crystal & space group & theory & ΔHf [eV per atom] \\
\hline
Laves phase Mg2Cu3Si & - & r2SCAN & -0.24 \\
Sc4GeS2 & Pnma & r2SCAN & -1.54 \\
La4Ga2O9 & P21/c & r²SCANh & -3.25 \\
CaZn2O3 (calcium zinc oxide) & Immm & HSE06 & -1.90 \\
HfNb2C2 (hafnium niobium carbide) & R-3m & r2SCAN & -0.78 \\
Ba2Cd2As3 (barium cadmium arsenide) & C2/m & r²SCAN+rVV10 & -0.97 \\
BaLu2O4 (barium lutetium oxide) & Pnma & r2SCAN & -3.58 \\
In6MoO12 (indium molybdenum oxide) & R-3 & r²SCAN+rVV10 & -1.94 \\